At the r2SCAN+rVV10 level, CaLi₂B₄C₄ [P2/c] shows a formation energy of -0.41 eV/atom.
At the r2SCANh level, KZn5V5O17(SO4) [P1] shows a formation energy of -2.14 eV/atom.
At the r²SCAN level, CrTi2N3 [I4/mmm] shows a formation energy of -1.55 eV/atom.
At the r²SCAN level, GaBeLiAs₂ [P4̄m2] shows a formation energy of -0.43 eV/atom.
At the r²SCAN level, V₇Sc₄C₉ [Cm] shows a formation energy of -0.57 eV/atom.
At the GGA-PBEsol level, Zr₃₆SiO₃₆ [Cm] shows a formation energy of -2.70 eV/atom.
According to r²SCAN, Ti2TaPbC2 [P63/mmc] has a formation energy of -0.74 eV/atom.
According to r²SCAN, Ti₈C₇ [P4₃32] has a formation energy of -0.99 eV/atom.
According to r²SCAN, Re₅WZr₃ [R3̄m] has a formation energy of -0.36 eV/atom.
According to r2SCAN+rVV10, MgSi₈As₁₀ [C2/m] has a formation energy of -0.05 eV/atom.
According to r2SCAN+rVV10, Na₂Ba₄C₁₂H₇ [P6̄m2] has a formation energy of -0.28 eV/atom.
At the r²SCAN level, Y₂CaS₂F₄ [I4/mmm] shows a formation energy of -3.65 eV/atom.
According to r2SCAN+rVV10, GeS₂ [P2₁/m] has a formation energy of -0.34 eV/atom. When GeS2 (phase not stated) is measured, the formation enthalpy is -125.4 kJ/mol (298 K).
According to r²SCAN, V₈Y₇O₂₄ [Cm] has a formation energy of -3.24 eV/atom.
According to r2SCAN+rVV10, NaAlTe2 [I4/mcm] has a formation energy of -0.81 eV/atom.
According to LDA, Sn₄PtIr₃ [Pmn2₁] has a formation energy of -0.32 eV/atom.
According to HSE, CuCa₃Sr₃Li₈P₃N₁₂ [P2₁] has a formation energy of -0.85 eV/atom.
At the r²SCAN level, Li2Ga2TiGeO8 [P2221] shows a formation energy of -2.38 eV/atom.
According to r²SCAN, antifluorite Rb2O [Fm-3m] has a formation energy of -1.06 eV/atom. In the lab, Rb2O (Fm-3m) shows a formation enthalpy of -330 kJ/mol (antifluorite, 298 K).
At the r²SCAN level, V₄O₉ [C2/m] shows a formation energy of -2.55 eV/atom.
According to r2SCAN+rVV10, U₂V₂O₁₇Se₂ [P1̄] has a formation energy of -2.09 eV/atom.
According to r2SCAN+rVV10, Nb₆I₁₃F [Cc] has a formation energy of -0.77 eV/atom.
At the r2SCAN+rVV10 level, GaAl3Sb4 [I-42m] shows a formation energy of -0.22 eV/atom.
According to r²SCAN, half-Heusler IrNbGe has a formation energy of -0.73 eV/atom.